Simulation summary

crystal & space group & system & functional & result \\
\hline
tetragonal TaP (tantalum phosphide) & I4₁md, #109 & freestanding [110]-oriented nanowire, 1.24 nm in diameter,, 36 atoms/cell, cell formula Ta₁₈P₁₈ & DFT-r2SCAN & fraction of bulk bonds broken in the ideal cut (bond cutoff 3.03 Å) 18 %; fraction of undercoordinated atoms in the ideal bulk-cut structure 56 % \\
CuAl2 & I4/mcm & free-standing 1.35 nm diameter [100] nanowire, 60 atoms per repeat, as Al40Cu20 & DFT-r2SCAN & fraction of bulk bonds broken in the ideal cut (bond cutoff 3.06 Å) 19 %; fraction of undercoordinated atoms in the ideal bulk-cut structure 53 % \\
cubic RhAl (rhodium aluminide) & Pm3̄m, #221 & freestanding [100]-oriented nanowire, 0.95 nm in diameter,, 16 atoms/cell, cell formula Al₈Rh₈ & DFT-r2SCAN & fraction of bulk bonds broken in the ideal cut (bond cutoff 3.09 Å) 27 %; fraction of undercoordinated atoms in the ideal bulk-cut structure 75 % \\
Pt & Fm-3m & free-standing 1.72 nm diameter [110] nanowire, 43 atoms per repeat & DFT-PBEsol & fraction of bulk bonds broken in the ideal cut (bond cutoff 3.32 Å) 14 %; fraction of undercoordinated atoms in the ideal bulk-cut structure 47 % \\